Simulation summary

At the GGA-PBEsol level, adsorbed atomic H on the (0001) surface of ruthenium (Ru) (space group P63/mmc) (unreconstructed, with the A step (close-packed, with a square microfacet), on the vicinal (01-19) surface with terraces 10.5 Å wide on average, between A and B steps in turn, one H per 8.1 Å of step, with H at the step, in an fcc hollow, bonded to 1 Ru of the step's foot and 2 Ru of the terrace) (remark: not checked against measurements) shows an energy relative to its best terrace site of 0.04 eV. At the BEEF-vdW on rescaled rev-vdW-DF2 geometries level, a single molybdenum solute atom on a substitutional site 4.6 Å below the (100) surface of tungsten (remark: the same calculation in rev-vdW-DF2 missed its lab check on pure metals) shows a substitution energy (Mo taken from solid Mo, W returned to solid W) of -0.05 eV.